Computed values

We ran r²SCANh on In2GaN3 [#36] and found that its calculated Eg is 1.28 eV. We ran r²SCAN on Cu3Rh2IrO6 [#12] and found that its magnetic moment is 0.00 Bohr magnetons per atom. When YNHCl [#166] is calculated with r²SCAN+D4, the mean atomic volume is 16.2 Å³/atom. When Nb2N3 [#62] is calculated with r²SCAN, the shear elastic modulus is 150 GPa and the Young's modulus is 390 GPa. We ran r²SCAN on the (151) facet of Ba3Cu2ScInO5Te2 [#65] (remark: may be polar) and found that its surface formation energy is 0.66 J m⁻². When Rb2Zn3S4 [#72] is calculated with r²SCAN+rVV10, the mean atomic volume is 23.4 Å³/atom. When the (100) surface of Cu3MnS4 [P-43m] is calculated with r²SCAN, the work function φ is 4.49 eV. We ran r²SCAN on Ti5Pt2C4 [#166] and found that its E_f is -0.88 eV atom⁻¹. We ran r²SCAN on Co2AlSi3 [#224] and found that its RMS Fermi velocity vF,rms is 4.81 10⁵ m/s, its plasma frequency ωp along a is 4.19 eV, its b-axis plasma energy ħω_p is 4.19 eV and its c-axis plasma energy ħω_p is 4.19 eV. When Be4GeSi3N8 [#1] is calculated with r²SCAN, averaged at 300 K, over all directions, the avg. mh* is 1.68 m0. We ran r²SCAN+U on ZnMo2O4 [#15] and found that its shear elastic modulus is 52 GPa and its Young's modulus is 139 GPa. When AgVO4 [#2] is calculated with r²SCAN+U, the density is 5.35 g/cm³ and the signed distance to the hull of all other phases (positive above) is 125 meV atom⁻¹. When K2MgSnO4 [#13] is calculated with HSE06, the calculated lowest direct bandgap is 4.65 eV, the density is 4.42 g/cm³ and the signed distance to the hull of all other phases (positive above) is 25 meV atom⁻¹. When BaPbTi2O6 [#107] is calculated with G0W0 from r²SCAN, the calculated difference between the direct and fundamental G0W0 band gaps without excitonic effects is 0.08 eV. When Pb2GeO6 [#60] is calculated with SCAN, the mean atomic volume is 12.3 Å³/atom. We ran G0W0 from r²SCAN on RhBO3 [R-3c] (start: r²SCAN) and found that its minimum over k of Ec(k) − Ev(k) in r2SCAN-based G0W0 is 2.69 eV and its r2SCAN-based G0W0 direct–fundamental gap difference is 0.03 eV.